{"compound": "GdBiV2O8", "space_group": "I-4m2", "method": "DFT (r2SCAN)", "site moments (Gd) [μB]": 6.88}
{"compound": "FeNi6Ag intermetallic", "space_group": "P4/mmm", "method": "DFT (r2SCAN)", "site moments (Fe) [μB]": 3.12}
{"compound": "BaSr19 intermetallic", "space_group": "P4/mmm", "method": "DFT (r2SCAN)", "site moments (Ba) [μB]": 0.04}
{"compound": "thallium chromium plutonium telluride Tl3Cr2PuTe6", "space_group": "C2/m", "method": "r²SCAN+rVV10", "site moments (Cr) [μB]": 3.28, "site moments (Pu) [μB]": 4.98}
{"compound": "europium silicide EuSi", "space_group": "Cmcm", "method": "DFT (r2SCAN)", "site moments (Eu) [μB]": 6.82, "site moments (Si) [μB]": -0.05}
{"compound": "CoIr3 intermetallic", "space_group": "P63/mmc", "method": "DFT (r2SCAN)", "site moments (Co) [μB]": 2.16, "site moments (Ir) [μB]": 0.47}
{"compound": "BiMn6O8(PO4)", "space_group": "F-43m", "method": "r²SCAN+U", "site moments (Mn) [μB]": 3.73}
{"compound": "rubidium lithium protactinium sulfide Rb3LiPa3S8", "space_group": "R-3m", "method": "r²SCAN+rVV10", "site moments (Pa) [μB]": 0.89}
{"compound": "uranium technetium silicide U4Tc7Si6", "space_group": "Im-3m", "method": "DFT (r2SCAN)", "site moments (U) [μB]": 0.95}
{"compound": "Co5Ni2Rh", "space_group": "Pmmn", "method": "DFT (r2SCAN)", "site moments (Ni) [μB]": 0.79, "site moments (Rh) [μB]": 0.86}
{"compound": "NiRh3Pt4 intermetallic", "space_group": "C2/m", "method": "DFT (r2SCAN)", "site moments (Ni) [μB]": 1.14}
{"compound": "Li4CuP6O18", "space_group": "P1", "method": "r²SCAN+U", "site moments (Cu) [μB]": 0.75}
{"compound": "CsNpS3", "space_group": "Pm-3m", "method": "r²SCAN+rVV10", "site moments (Np) [μB]": 2.39, "site moments (S) [μB]": -0.17}
{"compound": "CsEuZnS3", "space_group": "Cmcm", "method": "r²SCAN+rVV10", "site moments (Eu) [μB]": 6.31}
{"compound": "Fe2Co3Ir2", "space_group": "C2/m", "method": "DFT (r2SCAN)", "site moments (Fe) [μB]": 2.98, "site moments (Ir) [μB]": 0.34}
{"compound": "magnesium cobalt phosphide Mg2Co3P", "space_group": "R-3m", "method": "DFT (r2SCAN)", "site moments (Mg) [μB]": -0.06, "site moments (Co) [μB]": 0.89, "site moments (P) [μB]": -0.03}
{"compound": "zinc nickel oxide ZnNi2O4", "space_group": "I41/a", "method": "r²SCAN+U", "site moments (Ni) [μB]": 1.00}
{"compound": "K2EuTa5O15", "space_group": "Pbam", "method": "DFT (r2SCAN)", "site moments (Eu) [μB]": 6.11}
{"compound": "manganese iron gold nitride Mn2FeAuN", "space_group": "P4/mmm", "method": "DFT (r2SCAN)", "site moments (Mn) [μB]": 3.28, "site moments (Fe) [μB]": 2.43, "site moments (Au) [μB]": 0.09, "site moments (N) [μB]": -0.04}
{"compound": "Ni3RhIr intermetallic", "space_group": "P-1", "method": "DFT (r2SCAN)", "site moments (Rh) [μB]": 0.65, "site moments (Ir) [μB]": 0.56}
{"compound": "europium vanadium oxide Eu3V2O8", "space_group": "C2", "method": "DFT (r2SCAN)", "site moments (V) [μB]": 0.21}
{"compound": "RbHg2F8", "space_group": "C2/m", "method": "r²SCAN+rVV10", "site moments (Hg) [μB]": 0.17}
{"compound": "lanthanum nickel iridium arsenide La2Ni3IrAs4", "space_group": "P-4m2", "method": "DFT (r2SCAN)", "site moments (Ir) [μB]": 0.40}
{"compound": "sodium cadmium fluoride Na6CdF12", "space_group": "R-3", "method": "DFT (r2SCAN)", "site moments (Cd) [μB]": 0.19}